DFT results

BiRhS (P213)
functional: Boltzmann equation in the hybrid HSE06
relative weight of the Wigner coherence term in κ_lat at 300 K (BTE with the HSE06 hybrid functional): 0.24 %
highest-to-lowest directional ratio of lattice thermal conductivity κl at 300 K obtained by solving the BTE with HSE06: 1.00
min. principal κL (300 K, BTE, HSE06): 30.02 W/m-K
mode-averaged relative phonon linewidth ⟨Γ/ω⟩ (HSE06 + BTE, 300 K): 0.46 %
orientation-averaged phonon thermal conductivity at 300 K calculated with the HSE06 hybrid functional: 30.02 W/m-K

tetragonal MgHgCd2Se4 (No. 121)
functional: Boltzmann equation in the hybrid HSE06
relative weight of the Wigner coherence term in κ_lat at 300 K (BTE with the HSE06 hybrid functional): 3.58 %
highest-to-lowest directional ratio of lattice thermal conductivity κl at 300 K obtained by solving the BTE with HSE06: 1.05
min. principal κL (300 K, BTE, HSE06): 2.40 W/m-K
mode-averaged relative phonon linewidth ⟨Γ/ω⟩ (HSE06 + BTE, 300 K): 2.83 %
orientation-averaged phonon thermal conductivity at 300 K calculated with the HSE06 hybrid functional: 2.5 W/m-K